DFT results

Al6Ni5 (01-13) (P-3m1), NM calculation
functional: r2SCAN
vacuum work function: 4.65 eV

Hf2Ti3Ge4 (Pnma), (121) surface
functional: r2SCAN
vacuum work function: 4.36 eV

RhCrTi2 (210) (P4/mmm)
functional: r2SCAN
vacuum work function: 3.69 eV

BaCo (R-3m), (0001) surface
functional: r2SCAN+rVV10
vacuum work function: 2.85 eV

NaCl-type gadolinium monoxide (331)
functional: r2SCAN
vacuum work function: 3.25 eV

AlCo2Fe2 (11-20) (R-3m)
functional: r2SCAN
vacuum work function: 4.85 eV

PtAg2 (P-3m1), (01-12) surface
functional: r2SCAN
vacuum work function: 4.53 eV

NiNb4Si (102) (P4/mcc), NM calculation
functional: r2SCAN
vacuum work function: 3.82 eV

alpha-hafnium (11-21)
functional: r2SCAN+rVV10
vacuum work function: 3.49 eV
observed: Hf (P63/mmc): work function 3.53 eV (thermal work function, thermionic)

EuGe2-type calcium disilicide (10-11)
functional: r2SCAN+rVV10
vacuum work function: 3.64 eV

scandium monogermanide (ScGe) (Cmcm), (111) facet
functional: PBEsol
vacuum work function: 4.15 eV

Sn3Rh2 (0001) (P6_3/mmc)
functional: r2SCAN
vacuum work function: 4.18 eV

tetragonal Fe2B (I4/mcm), (211) surface
functional: RPBE
vacuum work function: 4.64 eV
observed: Fe2B (I4/mcm): work function 3.3 eV

Cu3Ni (111) (Pm-3m), NM calculation
functional: r2SCAN
vacuum work function: 4.89 eV

GaAg2Sr (211) (Pnma)
functional: r2SCAN
vacuum work function: 3.43 eV

V9Ta4 (01-15) (R-3m)
functional: r2SCAN
vacuum work function: 3.93 eV